Simulation summary

Task: estimate the r²SCAN result for ordered In₀.₂₅Ga₀.₇₅N in P4̄3m, #215.
Answer: bulk over shear modulus 1.95, longitudinal sound speed 6.87 km/s, transverse sound speed 3.79 km/s, mean sound speed 4.23 km/s, Debye temperature 544 K and minimum lattice thermal conductivity 1.5 W/(m K)

Q: What does r²SCAN give for La3Cu2Zn in P4/mmm (remark: metallic, and in good metals electrons carry most of the heat)?
A: The bulk over shear modulus is 2.41, the longitudinal sound speed is 3.53 km/s, the transverse sound speed is 1.82 km/s, the mean sound speed is 2.04 km/s, the Debye temperature is 208 K and the minimum lattice thermal conductivity is 0.47 W/(m K).

Task: estimate the r2SCAN+rVV10 result for SrGa2Bi in P21/m (remark: metallic, and in good metals electrons carry most of the heat).
Answer: bulk over shear modulus 2.30, longitudinal sound speed 3.03 km/s, transverse sound speed 1.59 km/s, mean sound speed 1.78 km/s, Debye temperature 178 K and minimum lattice thermal conductivity 0.39 W/(m K)

Task: estimate the r²SCAN result for beryllium ammonium phosphate in Pna2₁, #33.
Answer: bulk over shear modulus 1.74, longitudinal sound speed 7.42 km/s, transverse sound speed 4.23 km/s, mean sound speed 4.70 km/s, Debye temperature 688 K and minimum lattice thermal conductivity 2.1 W/(m K)

Q: What does r²SCAN give for BaZnSi in P6̄m2, #187 (remark: metallic, and in good metals electrons carry most of the heat)?
A: The bulk over shear modulus is 1.40, the longitudinal sound speed is 4.43 km/s, the transverse sound speed is 2.68 km/s, the mean sound speed is 2.96 km/s, the Debye temperature is 295 K and the minimum lattice thermal conductivity is 0.61 W/(m K).

Q: What does r²SCAN give for Ca₂Zn in I4/mmm, #139 (remark: metallic, and in good metals electrons carry most of the heat)?
A: The bulk over shear modulus is 1.46, the longitudinal sound speed is 4.37 km/s, the transverse sound speed is 2.62 km/s, the mean sound speed is 2.89 km/s, the Debye temperature is 277 K and the minimum lattice thermal conductivity is 0.55 W/(m K).

Q: What does r²SCAN give for half-Heusler NbRuSb in F-43m?
A: The bulk over shear modulus is 2.48, the longitudinal sound speed is 5.58 km/s, the transverse sound speed is 2.86 km/s, the mean sound speed is 3.20 km/s, the Debye temperature is 354 K and the minimum lattice thermal conductivity is 0.87 W/(m K).

Task: estimate the r²SCAN result for Sr₃Ag₂Au₄ in C2/m, #12 (remark: metallic, and in good metals electrons carry most of the heat).
Answer: bulk over shear modulus 2.77, longitudinal sound speed 2.87 km/s, transverse sound speed 1.42 km/s, mean sound speed 1.59 km/s, Debye temperature 161 K and minimum lattice thermal conductivity 0.37 W/(m K)